First-principles data

crystal, system, theory, remark, result
"bare, unpassivated (001) surface of the C54 polymorph of TiSi₂", "surface Ti atom (bonded to 8 Si, and to Cl of the adsorbate; level with the adsorbate-free surface's top heavy atom; one of 2 alike) beside reacted TaCl5 (split into Cl4Ta (on Si and Ti) and Cl (on Ti)), surface concentration Γ = 0.64 nm⁻²", r2SCAN ΔSCF on r2SCAN+rVV10 geometries, "its lab check passed, but had no case like this; the thin slab distorts; the surface is metastable, as it has a lower form; other products may be lower", "binding energy offset of the titanium 2p3/2 photoemission peak from the substrate's own peak 0.61 eV; initial-state part of BE(Ti 2p3/2) − BE(substrate Ti 2p3/2) 0.95 eV; Ti 2p3/2 XPS shift due to final-state effects, measured from the substrate's own peak -0.34 eV"
"(111) face of TiN with a full O adlayer, one-third H-capped, occupying the positions of the missing next N layer", "surface Ti atom (bonded to 3 O, and to 2 F and Cl of the adsorbate; 1.2 Å above the adsorbate-free surface's top heavy atom) beside reacted ClF3 (split into Cl (on Ti), 2 × F (on Ti) and HF (with H from the slab, with no bond to the surface)), surface concentration Γ = 1.08 nm⁻²", PBEsol ΔSCF on r2SCAN+rVV10 geometries, "its lab check passed, but had no case like this; an idealized termination; other products may be lower", binding energy offset of the titanium 2p3/2 photoemission peak from the substrate's own peak 1.78 eV